First-principles data

optB88-vdW//r²SCAN+rVV10 predicts that the reaction Ru(EtCp)2 → C14H17Ru* + H* (by C-H scission; Ru(EtCp)2 = bis(ethylcyclopentadienyl)ruthenium) at a full inhibitor layer of pinacolborane (bound by HBpin → BC6H12O2* + ½ H2; 2.5 per nm²), less one molecule per cell, on clean Ru(0001) (in-plane cell area 1.57 nm²) (remark: not checked against measurements; a spectator ligand has slipped on or left its metal) has an adsorbed-product state energy with respect to the isolated reactants of -1.00 eV.
optB88-vdW//r²SCAN+rVV10 gives the reaction Ru(C6H6)(chd) → Ru(C6H6)* + chd (Ru(C6H6)(chd) = (benzene)(1,3-cyclohexadiene)ruthenium) on H/O/TiN(111) with a full O layer on the next-layer N sites and an H:O ratio of 1:3, H sitting on O (in-plane cell area 0.93 nm²) (remark: not checked against measurements) an energy of the separated products relative to the separated reactants of 1.27 eV.
rev-vdW-DF2//r²SCAN+rVV10 gives the reaction Ru(EtCp)2 → Ru(EtCp)* + EtCp* (Ru(EtCp)2 = bis(ethylcyclopentadienyl)ruthenium) on monoclinic HfO2(-111) hydroxylated to 2.3 OH/nm² at terminal sites and 2.3 OH/nm² at bridging sites (in-plane cell area 1.31 nm²) (remark: not checked against measurements) an E(adsorbed products) − E(separated reactants), with the surface annealed of 1.04 eV.
r²SCAN+rVV10 gives the reaction O-H* + HfCl4 → O-HfCl3* + HCl at a full inhibitor layer of bis(dimethylamino)dimethylsilane (bound by SiMe2(NMe2)2 + H* → SiC4H12N* + C2H7N; 2.0 per nm²), less one molecule per cell, on amorphous MoO3 with 4.1 OH/nm² (model of the native oxide on Mo) (in-plane cell area 1.46 nm²) (remark: not checked against measurements; one patch of a glass that a learned potential made) an adsorbed-product state energy with respect to the isolated reactants of -0.77 eV and an energy of the separated products relative to the separated reactants of -0.37 eV.
r²SCAN+rVV10 predicts that the reaction N-H* + Mo(PhEt)2 → N-Mo(PhEt)(PhEt·H)* (Mo(PhEt)2 = bis(ethylbenzene)molybdenum) on amorphous Si3N4 with 4.3 F and 4.3 NH per nm² (1.16 nm² cell) (remark: not checked against measurements; a structure isn't fully relaxed; its edge-sharing tetrahedra may be unusually reactive; one patch of a glass that a learned potential made; the slab has a lower form) has an adsorbed-product state energy with respect to the isolated reactants of 0.17 eV.
rev-vdW-DF2//r²SCAN+rVV10 gives the reaction MoF6 → MoF4* + F* + F* at a full inhibitor layer of acetic acid (bound by AcOH → C2H3O* + O* + ½ H2; 3.9 per nm²), less one molecule per cell, on bare Mo(110) (1.54 nm² cell) (remark: not checked against measurements; other bonds change too) an adsorbed-product state energy with respect to the isolated reactants of -1.62 eV.
optB88-vdW//r²SCAN+rVV10 gives the reaction Ru(tmm)(CO)3 → Ru(tmm)(CO)2* + CO* (Ru(tmm)(CO)3 = tricarbonyl(trimethylenemethane)ruthenium) at a full inhibitor layer of butanethiol (bound by BuSH → C4H9S* + ½ H2; 5.9 per nm²), less one molecule per cell, on bare Cu(100) (1.01 nm² cell) (remark: not checked against measurements; a product has no bond to the surface, and might desorb; the reference layer relaxed to a lower form) an adsorbed-product state energy with respect to the isolated reactants of 1.12 eV.
r²SCAN+rVV10 gives the reaction Ru(tmm)(CO)3 → Ru(tmm)(CO)2* + CO (Ru(tmm)(CO)3 = tricarbonyl(trimethylenemethane)ruthenium) at a full inhibitor layer of 1,3-diisopropylimidazol-2-ylidene (bound by IiPr + H* → C9H17N2*; 0.7 per nm²) on amorphous SiO2 with 4.1 OH per nm² (1.45 nm² cell) (remark: not checked against measurements; one patch of a glass that a learned potential made; the slab has a lower form) an adsorbed-product state energy with respect to the isolated reactants of 0.19 eV and an energy of the separated products relative to the separated reactants of 0.50 eV.
optB88-vdW//r²SCAN+rVV10 predicts that the reaction MoOF3* + H2 → MoHF3(OH)* on a-Al2O3 (7.2 OH/nm²) bearing O-MoOF3* from O-H* + MoOF4 → O-MoOF3* + HF (in-plane cell area 1.11 nm²) (remark: not checked against measurements; one patch of a glass that a learned potential made; the slab has a lower form) has an adsorbed-product state energy with respect to the isolated reactants of 1.04 eV.
rev-vdW-DF2//r²SCAN+rVV10 gives the reaction MoO2(acac)2 → C10H13MoO6* + H* (by C-H scission; MoO2(acac)2 = bis(acetylacetonato)dioxomolybdenum) at a full inhibitor layer of aniline (bound by aniline → C6H6N* + ½ H2; 2.7 per nm²) on clean W(110) (in-plane cell area 1.48 nm²) (remark: not checked against measurements; a product has no bond to the surface, and might desorb) an adsorbed-product state energy with respect to the isolated reactants of -1.04 eV.
r²SCAN+rVV10 gives the reaction Mo(CO)3(cht·H)* + H2 → MoH(CO)3(cht·H)* + H* (with that H on an atom that held the fragment) on amorphous WO3 with 4.1 OH per nm² (a model of tungsten's native oxide), carrying the product of O-H* + Mo(cht)(CO)3 → O-Mo(CO)3(cht·H)* (1.46 nm² cell) (remark: not checked against measurements; a product has no bond to the surface, and might desorb; one patch of a glass that a learned potential made; other bonds change too; the precursor's own reaction is doubtful) an adsorbed-product state energy with respect to the isolated reactants of 0.08 eV.
rev-vdW-DF2//r²SCAN+rVV10 gives the reaction O-H* + Ru(chd)(CO)3 → O-Ru(CO)3(chd·H)* (Ru(chd)(CO)3 = tricarbonyl(1,3-cyclohexadiene)ruthenium) on OH-terminated disordered RuO2 layer on Ru(0001) at 3.8 OH/nm², modelling native ruthenium oxide (in-plane cell area 1.57 nm²) (remark: not checked against measurements; its electronic state is in doubt; one patch of a glass that a learned potential made; other bonds change too) an adsorbed-product state energy with respect to the isolated reactants of -0.56 eV.
HSE06-D3(BJ)//r²SCAN+rVV10 predicts that the reaction Si-H* + HfCp(NMe2)3 → Si-NMe2* + HfH(C5H5)(NMe2)2 (HfCp(NMe2)3 = (cyclopentadienyl)tris(dimethylamido)hafnium) on Si0.5Ge0.5(100)-(2×1), with one H on each dimer atom (1.22 nm² cell) (remark: not checked against measurements; one random arrangement of the alloy) has an adsorbed-product state energy with respect to the isolated reactants of -0.45 eV, an energy of the separated products relative to the separated reactants of 0.21 eV and a by-product desorption energy of 0.65 eV.
optB88-vdW//r²SCAN+rVV10 predicts that the reaction [C5H14NSi]* + CoCp(CO)2 → C5H5* + [C5H14NSi]Co(CO)2* (CoCp(CO)2 = dicarbonyl(cyclopentadienyl)cobalt) at a full inhibitor layer of (dimethylamino)trimethylsilane (bound by SiMe3(NMe2) → SiC5H14N* + ½ H2; 2.0 per nm²), less one molecule per cell, on clean Co(0001) (in-plane cell area 1.47 nm²) (remark: not checked against measurements) has an adsorbed-product state energy with respect to the isolated reactants of -2.12 eV.
HSE06-D3(BJ)//r²SCAN+rVV10 gives the reaction O-H* + MoF6 → O-MoF5* + HF (with that O pulled off the surface in the product's settled form) on hydroxylated hexagonal La2O3(0001) (10.0 OH/nm²) (in-plane cell area 1.20 nm²) (remark: not checked against measurements; the slab has a lower form; the surface has many forms, and lower ones may exist) an energy of the separated products relative to the separated reactants of -2.71 eV and an annealed-surface reaction energy, separated reactants to separated products of -2.81 eV.
HSE06-D3(BJ)//r²SCAN+rVV10 gives the reaction HfCp(NMe2)3 → Hf(C5H5)(NMe2)2* + NMe2* (HfCp(NMe2)3 = (cyclopentadienyl)tris(dimethylamido)hafnium) on hydroxylated wurtzite ZnO(0001), with 5.6 bridging OH per nm² (1.08 nm² cell) (remark: not checked against measurements; the polar slab has an unscreened field) an E(adsorbed products) − E(separated reactants), with the surface annealed of -2.49 eV.